Calculated properties

[r²SCAN] monoclinic Ga₂O₃, As_{Ga}, Ga_oct site, q = 0: distance from As to O (the 2 nearest O) = 1.92 Å, stretching force constant between As and O (the 2 nearest O) = 5.9 eV/Å², distance from As to O (the 3rd nearest O) = 1.99 Å, stretching force constant between As and O (the 3rd nearest O) = 2.4 eV/Å², distance from As to O (the 4th nearest O) = 2.24 Å, stretching force constant between As and O (the 4th nearest O) = -0.2 eV/Å²
[HSE] m-HfO₂, As_{O}, net defect charge -1, arsenic shifted from the triply coordinated oxygen position on relaxation: distance from As to O (the 2nd nearest O among the neighbors of As and of its starting site) = 2.93 Å, stretching force constant between As and O (the 2nd nearest O among the neighbors of As and of its starting site) = 2.9 eV/Å²
[GGA-PBEsol] ZnInGaO4 in R3m, As on Zn's site, ordered model, charge +1 (remark: its small supercell probably lowers the symmetry; rough, as it relaxed to another structure than r2SCAN's; that move may be an artifact of one k-point): distance from As to O (the nearest O) = 1.92 Å, stretching force constant between As and O (the nearest O) = 7.7 eV/Å², distance from As to O (the 2nd nearest O) = 1.95 Å, stretching force constant between As and O (the 2nd nearest O) = 6.1 eV/Å², distance from As to O (the 3rd nearest O) = 1.97 Å, stretching force constant between As and O (the 3rd nearest O) = 3.4 eV/Å²